Simulation summary

- Na2YBiTe4 (P2/m): WC computed smallest direct gap 1.449 eV